K3In3SnS8 (R-3m) / r2SCAN+rVV10 / electron effective mass 0.47 m₀
YAgIn2 (I4/mmm) / DFT (r2SCAN) / ε2^inter(3 eV) 11 / ε2^inter(5 eV) 6.3